Computed values

ZrCp(NMe2)3 adsorbed on bare Co(0001), molecular adsorbate, areal density 0.68 nm⁻² | r2SCAN+rVV10 | surface distortion energy: 0.76 eV | adsorbate preparation energy: 1.23 eV | E_int between the deformed adsorbate and surface: -4.50 eV | nonlocal vdW term of the adsorption energy: -1.37 eV
Mo(110) with adsorbed SiHCl3 and no other surface species or termination layer, molecular adsorbate, areal density 0.89 nm⁻² | r2SCAN+rVV10 (remark: at best metastable, as a reacted form is lower in r2SCAN+rVV10) | surface distortion energy: 0.07 eV | adsorbate preparation energy: 0.01 eV | E_int between the deformed adsorbate and surface: -0.83 eV | nonlocal vdW term of the adsorption energy: -0.51 eV | change in zero-point vibrational energy on adsorption: 0.01 eV | highest adsorbate harmonic frequency: 2281 1/cm
W(CO)6/m-HfO2(-111), hydroxylated (terminal OH: 2.3 nm⁻², bridging OH: 2.3 nm⁻², H2O: 2.3 nm⁻²), molecular adsorbate, areal density 0.76 nm⁻² | r2SCAN+rVV10 | surface distortion energy: 0.06 eV | adsorbate preparation energy: 0.03 eV | E_int between the deformed adsorbate and surface: -0.77 eV | nonlocal vdW term of the adsorption energy: -0.42 eV
In(acac)3 adsorbed on hydroxylated wurtzite ZnO(0001), with 5.6 bridging OH per nm², coverage 0.69 per nm², intact | r2SCAN+rVV10 (remark: partly dissociated, with a bond stretched by over 18%; the slab has an unscreened polarization field; a bond of the surface opens) | surface distortion energy: 1.50 eV | adsorbate preparation energy: 2.23 eV | E_int between the deformed adsorbate and surface: -5.88 eV | nonlocal vdW term of the adsorption energy: -1.12 eV